First-principles data

1. gas-phase protolysis Ir(EtCp)(cod) + HCOOH → Ir(HCOO)(cod) + EtCpH, EtCpH: 1-ethylcyclopentadiene, cod: 1,5-cyclooctadiene: transition-state theory with Eckart tunneling on PBE0-D3(BJ)//ωB97X-D3(BJ) (remark: the same calculation in ωB97M-V missed its lab check on rates) log10 k_HPL at 100 °C (k in cm³/molecule/s) -28.7, log10 k_HPL at 200 °C (k in cm³/molecule/s) -25.9, log10 k_HPL at 300 °C (k in cm³/molecule/s) -24.0, log10 k_HPL at 400 °C (k in cm³/molecule/s) -22.6
2. D022 Al3V, structure optimized with r2SCAN: PBEsol areal ballistic conductance for transport normal to the (001) plane 0.122 ×10¹⁵ S/m², areal ballistic conductance for transport normal to the (100) plane 0.0962 ×10¹⁵ S/m², areal ballistic conductance for transport normal to the (110) plane 0.0928 ×10¹⁵ S/m², areal ballistic conductance for transport normal to the (101) plane 0.105 ×10¹⁵ S/m², areal ballistic conductance for transport normal to the (111) plane 0.0992 ×10¹⁵ S/m²
3. monoclinic ZrO2 (P21/c), Cu on Zr's site, charge -2, spin 1/2, about C1 symmetry: r2SCAN on HSE06 geometries total spin-up minus spin-down population of the Cu atoms 0.67 electrons, total spin-up minus spin-down population of the O atoms 0.32 electrons, total spin-up minus spin-down population of the Zr atoms 0.02 electrons
4. reaction MoCp(CO)2(NO)(g) + 2/3 CH3CH2OH(g) → Mo(s) + 5/6 CpH(g) + 1/6 CH2CHCCH(g) + 2/3 CH3CHO(g) + 3/2 CO2(g) + 2/3 HCN(g) + 1/6 N2(g): ωB97M(2) with measured sublimation enthalpies (remark: the same calculation in ωB97M-V missed its lab check) reaction enthalpy at 298 K -0.43 eV
5. the reaction CH3CH2CHCH2* → CH3CHCHCH2* + H* on Ir(211): rev-vdW-DF2 (remark: this method missed its lab check) intrinsic activation energy of the surface step, from the adsorbed reactant 0.12 eV, TS energy vs. gas-phase reactant -2.00 eV
6. 2×1-reconstructed Ge(100) with both atoms of each dimer terminated by one H apiece, reaction Ge-H* + BuSH → Ge-SBu* + H2 (BuSH = butanethiol), slab cell with a surface area of 1.28 nm²: r2SCAN+rVV10 H-H separation at the saddle point (bond formed in the reaction) 1.00 Å, dTS(S–Ge) of the bond formed in the reaction 2.62 Å, Ge–H separation at the saddle point for the bond that breaks 1.87 Å, S–H separation at the saddle point for the bond that breaks 1.64 Å, TS imaginary frequency (lower bound) 1258 cm⁻¹
7. CF4 adsorbed on bare GaN(10-10), coverage 1.01 per nm², intact: r2SCAN+rVV10 shortest adsorbate-surface F(ads)···Ga(surf) contact (non-bonded) 2.60 Å, largest C-F bond length change upon adsorption 0.023 Å
8. reaction Ti(N(CH3)2)2* → Ti(CH3NCH2)(N(CH3)2)* + H* on Al-terminated γ-TiAl(110): harmonic transition-state theory on optB88-vdW//rev-vdW-DF2 (remark: the same calculation in rev-vdW-DF2 missed its lab check on barriers; the barrier may be too low, as DFT didn't follow the whole path) log₁₀ of the forward rate constant kf (s⁻¹) at 200 °C 8.1, log₁₀ of the forward rate constant kf (s⁻¹) at 300 °C 8.9, log₁₀ of the forward rate constant kf (s⁻¹) at 400 °C 9.5, lg(k_rev/s⁻¹) at 300 °C, site-normalised, unit coverages 6.2